DFT results

Formula & Case & Functional & Remark & Segregation energy from the ninth atomic layer to the third atomic layer (under a dimer row) (negative if favourable) [eV] \\
\hline
hydrogen-terminated Si(001)-2×1 surface & neutral Te atom on Si's site, 2.36 nm² cell & r2SCAN+rVV10 & this method missed its lab check; includes a rearrangement of the surface & -0.26 \\
clean Si(001)-2×1, with its top layer of Sb & neutral Ga atom on Si's site, 2.36 nm² cell & HSE06-D3(BJ)//r2SCAN+rVV10 & r2SCAN+rVV10 missed its lab check; includes a rearrangement of the surface; its electronic state is in doubt & 0.02 \\
clean Si(001)-2×1, strained by −3.0% in its plane & neutral C atom on Si's site, 2.22 nm² cell & rev-vdW-DF2//r2SCAN+rVV10 & r2SCAN+rVV10 missed its lab check; includes a rearrangement of the surface & -0.64 \\
clean Si(001)-(2×1) whose top two atomic layers are Ge & neutral Ga atom on Si's site, 2.36 nm² cell & r2SCAN+rVV10 & this method missed its lab check; includes a rearrangement of the surface & -0.45 \\
clean Si(001)-(2×1) capped with a single atomic layer of Sb & neutral As atom on Si's site, 2.36 nm² cell & HSE06-D3(BJ)//r2SCAN+rVV10 & r2SCAN+rVV10 missed its lab check; includes a rearrangement of the surface; its electronic state is in doubt & 0.04 \\
clean Si(001)-(2×1) capped with a single atomic layer of Sb & neutral Ge atom on Si's site, 2.36 nm² cell & ωB97M-V//r2SCAN+rVV10 & r2SCAN+rVV10 missed its lab check; includes a rearrangement of the surface & 0.04 \\
clean Si(001)-(2×1) capped with a single atomic layer of Sb & neutral Al atom on Si's site, 2.36 nm² cell & HSE06-D3(BJ)//r2SCAN+rVV10 & r2SCAN+rVV10 missed its lab check; includes a rearrangement of the surface; its electronic state is in doubt & 0.00 \\